Q: What does BEEF-vdW give for orthorhombic CsDyCdSe3 (space group Cmcm, no. 63)?
A: The energy of formation is -1.39 eV/atom.